Simulation summary

| Crystal | Symmetry | expt. | Functional | Remark | Result |
|---|---|---|---|---|---|
| Ag$_{3}$AsSe$_{4}$ | Pmn2$_{1}$, #31 | - | DFT-HSE06 | - | ΔH$_{f}$ -0.16 eV atom⁻¹ |
| Ba$_{2}$CaO$_{9}$Ti$_{3}$(001) | P4/mmm, #123 | - | HSE06, as a correction to r2SCAN+rVV10 | from the mean of two faces 3.3 eV apart; about 1.8 eV more on a face of like energy; the crystal distorts in a learned potential | ionisation potential at the HSE06 level 5.19 eV; HSE06 electron affinity 1.93 eV |
| HfZr3O8 | I-42m | - | DFT-r2SCAN | - | volume per atom 11.2 Å^3/atom |
| Bi$_{4}$Cs$_{2}$Se$_{7}$ | P2$_{1}$/m, #11 | - | DFT-HSE06 | - | calculated smallest direct band-gap energy E$_{g}$,dir 1.29 eV; calculated electronic band gap E$_{g}$ with SOC included 0.73 eV |
| chalcopyrite As$_{2}$BeSn | - | - | r2SCANh | - | volume per atom 22.1 Å^3/atom |
| As$_{3}$Te$_{4}$ | R$\bar{3}$m, #166 | - | r2SCAN+D4 | - | volumetric mass density 6.50 g/cm^3; energy relative to competing phases 83 meV per atom; Fermi-level density of states 0.50 per eV per atom |
| ordered Hf$_{0.25}$Zr$_{0.75}$C | Pm$\bar{3}$m, #221 | - | DFT-r2SCAN | - | elongation of the equilibrium crystal shape 1; degree of flatness of the equilibrium particle shape 1; relative area of the most exposed facet family in the Wulff construction 100 %; area-weighted mean surface energy from the Wulff construction 1.745 J/m²; formation energy at a particle size of 5 nm -0.810 eV atom⁻¹; sphericity of the equilibrium crystal shape 0.81 |
| ordered Hg$_{0.5}$Zn$_{0.5}$O(01$\bar{1}$2) | R$\bar{3}$m, #166 | - | DFT-r2SCAN | - | γ$_{surf}$ 0.38 J/m² |
| Ag$_{3}$Cl$_{6}$Sc | R$\bar{3}$, #148 | - | PBE0 | - | E$_{g}$ (PBE0) 5.04 eV |
| Nd4GeSe3 | I4/mmm | - | r2SCAN+rVV10 | - | elongation of the equilibrium crystal shape 1.04; degree of flatness of the equilibrium particle shape 1; area-weighted mean surface energy from the Wulff construction 0.81 J/m²; formation energy at a particle size of 5 nm -1.753 eV atom⁻¹; sphericity of the equilibrium crystal shape 0.82 |
| Ta2Mn3Ir | P63/mmc | - | DFT-r2SCAN | - | shear elastic modulus 112 GPa; elastic modulus 276 GPa |
| GaMn$_{7}$N$_{2}$ | P4/mmm, #123 | Mn3.5Ga0.5N (alloy, perovskite, Pm-3m): saturation moment per atom 0.143 μB (0 K) | DFT-r2SCAN | the magnetic order is undecided | net magnetization 0.99 μ_B/atom |
| NaTaN2 | R-3m | - | DFT-HSE06 | - | calculated E$_{g}$ 2.24 eV |
| Ca$_{2}$GePt$_{6}$(001) | C2/m, #12 | - | DFT-r2SCAN | - | γ$_{surf}$ 0.96 J/m² |
| NaRbS | P4/nmm, #129 | - | DFT-HSE06 | - | calculated smallest direct band-gap energy E$_{g}$,dir 3.55 eV |
| ZnCN2 | I-42d | - | r2SCAN+rVV10 | - | shear elastic modulus 23 GPa; elastic modulus 64 GPa |